CdBe3Te4 (P-43m)
functional: PBEsol
VRH Poisson's ratio: 0.280
polycrystalline longitudinal sound velocity: 4.128 km s⁻¹
S-wave velocity of the polycrystalline material: 2.281 km s⁻¹
elastic Debye temperature θ_D: 258.9 K

CsCl-type MgSc
functional: WC
second-order elastic constant C44: 55.51 GPa
VRH Poisson's ratio: 0.259

Be2Cd4SeTe5 (Pmm2)
functional: PET-MAD-S 1.6 (machine-learned potential)
bulk elastic modulus: 46 GPa

FeCr₂PtO₆ (Cmmm, No. 65)
functional: PBE+U
E_form: -1.8 eV per atom

Ta₃WC₂N₂ (Cm, No. 8)
functional: PBE
a-axis lattice constant: 12.61 Å
cell length b: 2.971 Å
lattice constant c: 5.149 Å
crystallographic density D_x: 14.68 g/cm³
avg. NN distance r_NN: 2.218 Å
angle between the a and c axes of the conventional cell: 114.0 °

GaB₂AsSb₂ (P3m1, No. 156)
functional: PBE
E_form: 0.3 eV per atom

Ti₂ZrMoC₄ (C2/m, No. 12), biaxially strained by +1.5% in the (001) plane
functional: PET-OMat-S (machine-learned potential)
E_strained − E_unstrained: 7.986 meV atom⁻¹
mean biaxial stress (tension positive): 7.672 GPa

Zr₂CP (P4/mmm, No. 123)
functional: PBEsol
elastic Debye temperature θ_D: 587.7 K